First-principles data

Co2PtNiAlSi (space group I212121) by DFT-PBEsol -> density 8.915 g/cm³, mean distance to the nearest neighbour 2.306 Å, lattice constant a 5.385 Å, lattice constant b 5.478 Å, lattice constant c 10.78 Å, mean distance from Si to its 8 nearest neighbours 2.309 Å
ScFe2In (space group Fm-3m) by PBEsol+SOC -> net moment 0.81 μB/atom
Ti2Nb (space group Cmcm) by r2SCAN+SOC -> calculated band gap 0.00 eV; vs observed: Ti2Nb (phase not stated): band gap = 0 eV (a metal, no gap)
Cd4PbS5 (space group R3m) by revM06 -> calculated smallest direct gap 3.537 eV